Calculated properties

1. lithium manganese indium oxide (Li3Mn2In3O8) (P3m1): r2SCAN+U theoretical density 5.46 g/cm^3, energy above the convex hull of competing phases 27 meV per atom